F diffusion along the (11-22)[1-100] symmetric tilt grain boundary in hcp Ru by r²SCAN (remark: this method missed its lab check) → energy of F in the substitutional position above its ground-state configuration there 0.00 eV, excess energy of F on an interstitial site over the most favorable F configuration there 1.08 eV
F diffusion along the coincidence interface of Rh(111) with N-terminated wurtzite AlN(000-1), commensurate 4:3 interface supercell, rotated 30°, AlN strained -0.1%/-0.1% by PBEsol (remark: the same calculation in r2SCAN missed its lab check; an idealized interface) → energy of F in the substitutional position above its ground-state configuration there 0.13 eV, energy of the F_Rh–v_Rh pair above the most favourable F configuration there 0.00 eV
F diffusion in fcc Rh along the Σ3 (112) symmetric tilt grain boundary with tilt axis [1-10] by RPBE (remark: the same calculation in r2SCAN missed its lab check) → energy of F in the substitutional position above its ground-state configuration there 0.00 eV, energy of the F_Rh–v_Rh pair above the most favourable F configuration there 0.73 eV, excess energy of F on an interstitial site over the most favorable F configuration there 0.48 eV
F grain-boundary diffusion in the Σ = 11 (113)[1-10] symmetric tilt GB of FCC Ir by RPBE (remark: the same calculation in r2SCAN missed its lab check) → energy of F in the substitutional position above its ground-state configuration there 0.00 eV, energy of the F_Ir–v_Ir pair above the most favourable F configuration there 0.45 eV, excess energy of F on an interstitial site over the most favorable F configuration there 2.24 eV